{"formula": "Ti4N", "sg": "#221", "xc": "TM", "volume [Å³ per atom]": 14.4}
{"formula": "Ti4Fe", "sg": "#87", "case": "+1.6% (001) biaxial strain", "xc": "HSE06", "calculated band gap [eV]": 0.00}
{"formula": "La2CdCuSi2", "sg": "#187", "xc": "PBEsol", "density of states within about 0.2 eV of the Fermi level [states/eV per atom]": 0.841, "shear modulus (Hill average) [GPa]": 38.60, "Young's modulus (Hill average) [GPa]": 99.52, "elastic constant C11 [GPa]": 156.6, "elastic constant C12 [GPa]": 56.29, "elastic constant C13 [GPa]": 60.51}
{"formula": "ErWO4", "sg": "#65", "xc": "HSE06", "volume [Å³ per atom]": 12.8}